DFT results

| Compound | Symmetry | System | Theory | Remark | Result |
|---|---|---|---|---|---|
| 2D SnSe (monolayer, SnS prototype) | - | at +2% biaxial strain, in a form that is relaxed from a start with the two planes slid opposite ways, and the metals close together between the chalcogens, on the polar form's lattice | DFT-PBEsol | not checked against measurements | E_tot w.r.t. the polar form 310.20 meV per 4-atom cell |
| monoclinic HfO2 | P21/c | Co on Hf's site, charge -2, 3 unpaired electrons, no free-carrier scattering, 1e20 defects/cm³, axes a < b < c | HSE06 (partly with r2SCAN force constants) + T-matrix and Boltzmann transport | the same calculation in r2SCAN missed its lab check on dopants that give free carriers; the defect's scattering is probably a little low; leaves out scattering by the defect's spin or reorientation; the host's anharmonic force constants fit less well than usual | κ_ph (∥ a, 300 K) 11.5 W/(m K); lattice thermal conductivity along the b axis at 300 K 12.3 W/(m K); κ_lat normal to the ab plane at 300 K 10.0 W/(m K) |
| m-ZrO2 | - | vanadium at the Zr position, charge 0, spin 1/2, about C1 symmetry, nucleus: Zr with 7 O at 2.07 to 2.28 Å, 3.31 Å from the atom with the most spin | DFT-HSE06 | hardly checked against measurements for such a metal; the isotropic part is numerically unsure by about 3 MHz; the isotropic part lacks core polarization | ⁹¹Zr principal hyperfine coupling constant of smallest magnitude -6.57 MHz; ⁹¹Zr hyperfine interaction tensor eigenvalue of second-largest magnitude -7.04 MHz; largest-magnitude principal value of the ⁹¹Zr hyperfine tensor -9.13 MHz |
| amorphous In-Ga-Zn oxide (In:Ga:Zn = 5:1:6) | - | Zn atom (bonded to 4 O at 1.90 to 2.07 Å) (the higher in coupling of 2 such), defect-free, quenched sample 5 | LAK on r2SCAN geometries | such values missed their lab check; a learned potential made the glass; the sign means little, as η is near 1 | electric quadrupole interaction constant C_Q(⁶⁷Zn) 21.8 MHz |
| missing O atom near the interface of noncrystalline Al2O3 with the β-Ga2O3(-201) surface | - | 1.0 angstroms inside the Al2O3 (amorphous) from interface 2 | DFT-HSE06 | one site in one model; a metastable level; this method missed its lab check | (+1/0) CTL referenced to the VBM of β-Ga2O3 4.03 eV |
| amorphous oxide with a metal composition of In:Ga:Zn = 1:3:6 | - | O atom (neighbours Zn at 1.86 Å (which has 4 O), Zn at 1.89 Å (4 O), Zn at 1.89 Å (4 O)), undefected host, quenched structure no. 7, broadening width 1 eV, energies corrected to reproduce the experimental peak in ZnO | r2SCAN with a full core hole | such values missed their lab check; a learned potential made the glass | oxygen K-edge photoabsorption onset (defined by σ reaching 0.25 Mb) 531.74 eV; absorption-weighted mean photon energy ⟨E⟩ at the O K edge from 528 to 548 eV 538.77 eV; location of the 1st of 4 maxima in the O K-edge absorption cross-section 533.3 eV; O K-edge NEXAFS peak energy (2nd peak out of 4) 536.3 eV; energy of the 3rd of 4 absorption maxima at the oxygen K edge 542.3 eV; E_peak (O K-edge XAS, peak 4 of 4) 545.5 eV |
| hydrogen abstraction from CH3CH2OH* by acac*, yielding CH3CH2O* and Hacac*, on Pt(111) | - | Hacac: acetylacetone (enol), acac: acetylacetonate | optB88-vdW//rev-vdW-DF2 | not checked against measurements | energy of reaction with all species adsorbed separately 0.21 eV |
| tetragonal SrTiO3 | I4/mcm | Ru at the Ti position (Ru_{Ti}), charge +2, spin 1, about C1 symmetry, nucleus: O with 1 Ru at 1.88 Å, 1 Ti at 2.12 Å and 2 Sr at 2.70 to 2.73 Å, 1.88 Å from the atom with the most spin | r2SCAN on HSE06 geometries | some of the distortion may be the host's own | e²qQ/h for ¹⁷O -2.93 MHz; Voronoi atomic spin population ρ 0.092 electrons |
| Mo((CH3)3CN)2(N(CH3)2)2 adsorbed on Mo(321) precovered with 9.0 NH per nm² | - | cell cross-section 1.67 nm^2 | r2SCAN+rVV10//rev-vdW-DF2 | the same calculation in rev-vdW-DF2 missed its lab check on clean surfaces; the layer rearranges into a higher form than its reference, and a lower one may exist; it may split as it lands; an adsorbed state may be short-lived; the search may have missed a lower arrangement of the layer | adsorption energy relative to that on the clean surface (positive = destabilized) 2.81 eV |
| wurtzite GaN | P6_3mc | pair made of interstitial Ga and B at the Ga position (Ga_{i}–B_{Ga}), charge 0, spin 1/2, about Cs symmetry, nucleus: Ga with 3 N at 1.93 to 1.95 Å and 1 B at 2.02 Å, 2.74 Å from the atom with the most spin | PBEsol on HSE06 geometries | - | nuclear quadrupole coupling constant (NQCC) of gallium-69 11.3 MHz; Voronoi atomic spin population ρ 0.126 electrons |
| hydroxylated β-Ga2O3(010) (5.8 terminal OH/nm², 5.8 bridging OH/nm²) | - | F atom (bonded to Mo; F-Mo 1.83 Å; one of 2 alike) of intact adsorbed MoF6, at a coverage of 0.73/nm² | r2SCAN ΔSCF on r2SCAN+rVV10 geometries | its lab check passed, but had no case like this; at best metastable, as a reacted form is lower; a bond of the surface opens; less sure, as electrons probably drifted into a level that the hole pulls down | F 1s core-level binding energy (CLBE, from the surface's pre-adsorption vacuum level, aligned to one measured peak) 690.66 eV |
| Zn at the Σ5 (310)[001] symmetric tilt grain boundary of Al (fcc) | - | on Al sites, solute coverage 3.96 atoms/nm² | LAK + Landauer transport | the same calculation in r2SCAN missed its lab check on pure metals' clean boundaries; may not be converged | ΔRA relative to the clean boundary 0.033 fΩ m²; resistance–area product (RA) 0.383 fΩ m²; average electron reflection coefficient 35.1 %; Landauer G/A 0.9155 ×10¹⁵ S/m² |
| hydroxylated α-cristobalite SiO2(101) (single silanols, 4.9 OH/nm²) | - | band of the umbrella of CH3 bonded to N (6 modes per cell) at the reacting site after the step O-H* + HfCp(NMe2)3 → O-Hf(NMe2)3* + CpH, supercell cross-section 1.6 nm² | r2SCAN+rVV10 | such values missed their lab check in r2SCAN+rVV10; the product may have lower forms | intensity-weighted ⟨ν̃_harm⟩ 1437 cm^-1; harmonic wavenumber ν̃ of the deuterated analogue (D instead of H) 1079 cm^-1 |
| HfO2 (polar orthorhombic Pca2₁) doped with Lu on 6.25% of the cation sublattice and charge-balanced by vacancies on 1.56% of O sites | - | (001) film with ε_xx = ε_yy = -2% in the film plane, one Hf30Lu2O63 SQS supercell, all polar units switched together via the tetragonal phase | r2SCAN+rVV10 | not checked against measurements | energy barrier to polarisation reversal, ΔE_b 64.7 meV per formula unit; energy difference between the reversed and initial states at fixed dopant positions 13.5 meV per formula unit; spontaneous polarisation along c, taken as half the switched charge 55.2 μC/cm² |
| cubic Y2O3 | Ia-3 | pair made of interstitial H and N at the O position (H_{i}–N_{O}), charge 0, C1 symmetry, local vibrational mode: the 2nd highest of 3, a bend or wag of H across its bond to N | DFT-r2SCAN | - | Δω_harm (¹⁴N → ¹⁵N at the defect N) -0.7 cm^-1 |
| tin interstitial in amorphous Ru80P20 | - | initially placed in the largest voids and relaxed, averaged over sites | RPBE on r2SCAN geometries | the same calculation in r2SCAN missed its lab check; a learned potential made the glass; single hops understate the barrier to diffusion | single-hop diffusion barrier, easiest hop 1.69 eV |